Formula & Symmetry & System & Functional & Remark & Result \\
\hline
the reaction Co(acac)3* → Co(CH3C(O)CHC(CH2)O)(acac)2* + H* on Co(0001) & - & acac: acetylacetonate & harmonic transition-state theory on optB88-vdW//rev-vdW-DF2 & the same calculation in rev-vdW-DF2 missed its lab check on barriers; close to its periodic image, so may depend on the cell's size; the barrier may be far too high, as the path may not begin at the reactant's lowest pose; it probably has a faster way to split & log10 of the forward rate constant in s⁻¹ at 200 °C 6.4; log10 of the forward rate constant in s⁻¹ at 300 °C 7.5; log10 of the forward rate constant in s⁻¹ at 400 °C 8.2; log10 of the reverse rate constant in s⁻¹ at 300 °C, per site at unit coverages 5.1; log10 γ at 300 °C, γ = reaction probability per gas-surface collision 0.0 \\
hydroxylated (101) face of α-cristobalite SiO$_2$ with 4.9 OH nm⁻² present as single silanols & - & band of the bend of OH bonded to Si (the higher in wavenumber of 2 such; one mode per cell) at the reacting site before the step O-Hf(C5H5)2Cl* + H2O → O-Hf(C5H5)2(OH)* + HCl (earlier: HfCp2Cl2 binds at O-H and loses Cl as HCl), 1.6 nm² surface cell & r²SCAN+rVV10 & - & contrib. of named motion to band 76 % \\
bare (110)-oriented copper surface & - & ordered monolayer of the thiol C12H26S (R-SH → RS* + ½ H2, R = dodecyl) & optB88-vdW on rev-vdW-DF2 geometries & this kind of calculation missed its lab check; without the metal adatoms that real thiolates bind & most favourable monolayer density in terms of energy per molecule (of 3.72, 4.46 and 5.58) 5.58 molecules/nm² \\
MgZnSe2 & P-4m2 & interstitial Ti, an ordered alloy & r²SCAN+rVV10 with HSE06 band edges & a lower state may be missing; less sure for a partly filled d or f shell; an unsure finite-size correction; a charge may not be stable; the host's gap may be too narrow & ε(3+/2+) − E$_v$ 0.40 eV; E$_c$ − ε(3+/2+) 2.54 eV \\
aqueous oxidation of the Si-Si bond of Si(AsH2)(SiH3)(OH)-SiH3 (a cluster model of silicon with arsenic) by H2O2 & - & reactants plus 3 explicit H2O, etchant conc. 1 M, multistep oxidative route & r²SCAN-D4/SMD//B3LYP-D4 & this method missed its lab check & Gibbs free energy of the first intermediate (adduct) relative to the separated reactants at 25 °C 64.3 kJ/mol; G(INT2, adduct) − G(separated reactants) at 25 °C 66.3 kJ/mol; Gibbs energy of the third transition state relative to the separated reactants (Si-O forms, Si-Si breaks, O-O breaks and 3 H transfers, 25 °C) 54.4 kJ/mol \\
amorphous indium zinc oxide with an atomic In:Zn ratio of 1:1 & - & defect-free, melt-quenched sample 6 & r²SCAN ΔSCF & such values missed their lab check; a learned potential made the glass & change in the mean O 1s − In 3d binding energy difference relative to crystalline In$_2$O$_3$ -0.06 eV; change in the mean O 1s − Zn 2p binding energy difference relative to crystalline ZnO -0.55 eV \\
bare Mo(110) & - & band of the umbrella of CH3 bonded to Al and Mo (one mode per cell) at the reacting site after the step AlMe3 → AlMe2* + Me*, 1.1 nm² cell & DFT-PBEsol & such values missed their lab check in r2SCAN+rVV10; the product may have lower forms & harmonic frequency ω 1190 1/cm \\
additional silicon atom in the amorphous Ni$_{50}$Ta$_{50}$ matrix & - & largest-void insertion with ionic relaxation, mean of the per-site values & PBEsol on r²SCAN geometries & not checked against measurements; a learned potential made the glass; other atoms move most in some hops & solution energy at the transition state of the lowest-barrier hop (bulk Si reference) 0.30 eV \\